Calculated properties

[r²SCAN] Tl2SnCl6 (Fm-3m), (2 1 0) surface plane: surface energy σ = 0.13 J m-2
[r²SCAN] Ti2Be3Ge (P6_3/mmc), (10-13) surface plane: surface energy σ = 2.04 J m-2
[r2SCAN+rVV10] wurtzite InP (P63mc), (11-20) surface: surface energy σ = 0.77 J m-2 [experiment: InP (F-43m): surface energy = 0.86 J/m² (single crystal, (110) face, indentation bend fracture)]
[r²SCAN] Mn3Ni2Zn (P-3m1), (11-20) surface plane: surface energy σ = 1.78 J m-2
[r²SCAN] Pd3S2 (R32), (11-23) surface plane: surface energy σ = 0.74 J m-2
[r²SCAN] Tl2MgNiAl10F36 (P-1), (1 0 0) surface plane: surface energy σ = 0.79 J m-2
[r²SCAN] NaGaSnP2 (P6_3mc), (0001) surface plane (remark: may be polar): surface energy σ = 0.88 J m-2
[r²SCAN] Ba2LaAs2I (P-3m1), (01-13) surface plane: surface energy σ = 0.40 J m-2
[r²SCAN] MnGeO4 (Pmmm), (0 1 0) surface plane: surface energy σ = 1.26 J m-2
[r2SCAN+rVV10] KTlTe (Pnma), (201) surface: surface energy σ = 0.31 J m-2
[r²SCAN] VSi2 (F222), (3 1 3) surface plane: surface energy σ = 2.06 J m-2
[r2SCAN+rVV10] LiGaS2 (I-42d), (2 1 1) surface plane: surface energy σ = 0.83 J m-2
[r²SCAN] In5GaPb4 (P4/m), (101) surface: surface energy σ = 0.36 J m-2
[r²SCAN] ZnSiAs2 (P-4m2), (1 1 2) surface plane: surface energy σ = 0.70 J m-2
[r²SCAN] ZnPtTeO6 (P42nm), (111) surface (remark: may be polar): surface energy σ = 1.40 J m-2
[r²SCAN] Ac4Si3 (I-43d), (3 2 1) surface plane: surface energy σ = 0.91 J m-2